At the r2SCAN+rVV10 with HSE06 band edges level, the hexagonal K3Bi(10-10)/orthorhombic SiSe2(110) interface (remark: this method missed its lab check) shows a conduction-band edge of K3Bi above that of SiSe2 of -0.13 eV. According to HSE06+SOC, electrons in Ba2YGaS5 (space group P-1) has a thermoelectric power (TEP) at 900 K with doping of 1e+21 per cubic centimetre of -45 μV/K. According to r2SCAN+rVV10, Au-197 Moessbauer spectrometry of AuF3 (auric fluoride) (space group P6122) has a gold quadrupole splitting Δ of -3.64 mm/s, a principal EFG component Vzz at the Au site of -34.3 ×10²¹ V/m² and a (Vxx − Vyy)/Vzz at the Au site of 0.02. According to r2SCAN with HSE06 band edges, Ce_Ac in AcSF (space group P4/nmm) (growth conditions most conducive to defect formation) has an E_f(q = 0, EF = E_VBM) of 0.15 eV. At the DD-RSH-CAM level, V_Se in Cu2HgSiSe3S (space group Cm) (Wyck. 2a, frac. coords. 0.64 0 0.21) shows a (0/2+) thermodynamic transition level above the valence band edge of 0.47 eV, a (0/2+) thermodynamic transition level below the conduction band edge of 0.97 eV, a (-/0) thermodynamic transition level above the valence band edge of 1.26 eV and a (-/0) thermodynamic transition level below the conduction band edge of 0.18 eV. At the r²SCAN level, Mn2Ir6B (space group Fm-3m) shows an unsigned quadrupole coupling constant (QCC) of Ir of 262 MHz and a highest ν_NQR(Ir) of 131 MHz. At the r2SCAN+SOC level, NiIrB (space group Fdd2) shows a MAE/V of 0.45 MJ/m³ and a MCA energy of 0.094 meV per magnetic atom. At the r²SCAN level, GaPSeS3 (space group P1) shows a one-dimensional rms displacement of Ga atoms at 298 K of 0.105 Å, a one-dimensional rms displacement of P atoms at 298 K of 0.095 Å, a one-dimensional rms displacement of Se atoms at 298 K of 0.116 Å and a one-dimensional rms displacement of S atoms at 298 K of 0.115 Å. According to r²SCAN, ZrRhPtCu (space group Pmmm) has a principal EFG component Vzz at the Pt site of 19.1 ×10²¹ V/m² and a (Vxx − Vyy)/Vzz at the Pt site of 0.53. According to r²SCAN, the 193Ir Mössbauer spectrum of Zr4Ir2N (space group Fd-3m) has an iridium quadrupole splitting Δ of 1.58 mm/s, a principal EFG component Vzz at the Ir site of 10.2 ×10²¹ V/m² and a (Vxx − Vyy)/Vzz at the Ir site of 0.00. In the lab, LaCuOTe (P4/nmm) shows a band gap of 2.31 eV (P4/nmm, 298 K, bulk). According to G0W0 from r2SCAN, LaCuOTe (lanthanum copper oxytelluride) (space group P4/nmm) (geometry optimized with r2SCAN) has a calculated min. direct gap of 2.42 eV. At the r2SCAN+SOC level, Fe5Pt6Ga (space group Immm) shows an orbital moment μL of Ga for b-axis magnetisation of -0.003 μB and a m_orb(Ga) for M ∥ a of -0.007 μB. At the r2SCAN with HSE06 band edges level, Al_Ti in double perovskite lanthanum magnesium titanate (growth conditions most conducive to defect formation) shows an E_f(q = 0, EF = E_VBM) of 1.41 eV. According to HSE06+SOC, Bi3AsTe6 (space group R3m) has a σcc/τ at zero doping and T = 300 K of 0.16 ×10¹⁸ per Ω m s, a σcc/τ at zero doping and T = 600 K of 0.66 ×10¹⁸ per Ω m s and a σcc/τ at zero doping and T = 900 K of 1.4 ×10¹⁸ per Ω m s. According to r2SCAN+SOC, TaCo2Ru (space group P4/mmm) has a MAE/V of 0.079 MJ/m³ and a MCA energy of 0.013 meV per magnetic atom. According to r2SCAN with HSE06 band edges, interstitial O in A-type Y2O3 (space group P-3m1) has a (0/2+) thermodynamic transition level above the valence band edge of 0.04 eV. According to r2SCAN+rVV10, KTl2OsCl8 (space group P2/m) has a principal EFG component Vzz at the Os site of -17.1 ×10²¹ V/m², a (Vxx − Vyy)/Vzz at the Os site of 0.02, an unsigned quadrupole coupling constant (QCC) of Os of 355 MHz and a highest ν_NQR(Os) of 177 MHz. At the r²SCAN level, CaHgTi2O6 (space group C2/c) shows a principal EFG component Vzz at the Hg site of -49.0 ×10²¹ V/m² and a (Vxx − Vyy)/Vzz at the Hg site of 0.09. At the r2SCAN+SOC level, electrons in CaB2S3O13 (space group P21/m) shows a thermoelectric power (TEP) at 300 K with doping of 1e+21 per cubic centimetre of -1 μV/K. According to r2SCAN+rVV10 and r2SCAN, CsBaVS4 (space group Pnma) has an electron polaron effective mass of 8.6 m0. At the r²SCAN level, La2O2(O2) (space group C2/m) (at 300 K) shows a heat-capacity-weighted anharmonic linewidth (% of frequency) of 2.3. At the r2SCAN with HSE06 band edges level, S_N in cubic gallium mononitride (growth conditions most conducive to defect formation) (remark: further charges may be stable) shows a midgap formation energy of 0.99 eV. Experimentally, Bi2Se3 (R-3m) has a band gap of 0.27 eV (tetradymite, 298 K). According to PBE0, rhombohedral dibismuth triselenide (space group R-3m) has a calculated min. direct gap of 1.85 eV. At the r2SCAN+SOC level, FeCo2Ir (space group P4/mmm) shows a MAE/V of 3.24 MJ/m³, a MCA energy of 0.33 meV per magnetic atom, an anisotropy field Ba of 4.3 T, a magnetic hardness parameter κ of 1.08 and a theoretical limit of the magnetic energy product (BH)_max of 699 kJ/m³.